First-principles data

Within PW6B95-D3(BJ)//ωB97X-D3(BJ), the abstraction reaction WO₂Cl₂ + H → WO₂Cl + HCl in the gas phase (remark: the same calculation in ωB97M-V missed its lab check on transition metals' reaction enthalpies; strong spin-orbit coupling is left out) is found to have a ΔHr(T = 298 K) of 16.8 kJ/mol.
the ligand redistribution CuCl(g) + Al(CH₃)₃(g) → Cu(CH₃)(g) + Al(CH₃)₂Cl(g) was studied in CCSD(T)//ωB97X-D3(BJ) (remark: not checked against measurements), where its ΔHr(T = 298 K) equals -33.6 kJ/mol.
the gas-phase ligand exchange Ni(CH2CHCH2)Cp + AlH3 → NiHCp + AlH2(CH2CHCH2) was studied in CCSD(T)//ωB97X-D3(BJ) (remark: not checked against measurements; a large T1 diagnostic), where its ΔHr(T = 298 K) equals 146.3 kJ/mol.
Within r2SCAN-D4//ωB97X-D3(BJ), the gas-phase oxidative addition Mo(CH2CHCH2)Cp(CO) + CH3OH → MoH(CH2CHCH2)(CH3O)Cp(CO) (remark: the same calculation in ωB97M-V missed its lab check on transition metals' reaction enthalpies) is found to have a ΔHr(T = 298 K) of -69.9 kJ/mol.